Computed values

At the r²SCAN+rVV10 level, vacancy-ordered double perovskite rubidium hexabromoplatinate (space group No. 225) shows a net spin moment of 0.00 μB per atom.
At the r²SCAN-D4 level, Zn-MOF-74 with Ni substituted at 2 of the six metal sites and H on the linker rings shows a PH3 binding energy of 90.5 kJ mol⁻¹, a CO2 binding energy of 49.2 kJ mol⁻¹, a largest cavity diameter of 11.5 Å and a restricting pore diameter of 11 Å.
According to VASP (PBEsol with hybrid band edges), a solid solution of 30 mol% SnS in SnSe, Na-doped at a level of 10^19.83 cm⁻³, after growth at 300 °C with anion share 1 (remark: in holes, at the solubility limit) has a log10 of the doping limit in cm⁻³ of 19.51.
According to HSE06 hybrid DFT, InSn2TaO8 (space group C2/m) has a calculated lowest direct bandgap of 4.09 eV.
According to r2SCAN meta-GGA, calcium hypophosphite (space group No. 15) has a net spin moment of 0.00 μB per atom.
According to HSE06 hybrid DFT, BaBeS2 (barium beryllium sulfide) (space group No. 15) has a calculated lowest direct bandgap of 3.83 eV.
According to r2SCAN meta-GGA, the Y-Pd-Cu-Ag compound YPd2Cu2Ag (space group No. 44) has a D_calc of 9.19 g/cc, an energy relative to competing phases of -22 meV per atom, an energy of cohesion of 4.32 eV per atom and a DOS at the Fermi level of 0.26 per eV per atom.
At the HSE (25% exact exchange in Si, 33% in Ge) defect energies in mass action level, germanium (dopant: gallium, concentration: 10^20.41 atoms/cm³, growth temperature: 700 °C) (remark: an upper limit) shows a log₁₀(compensating charge density/cm⁻³) of 12.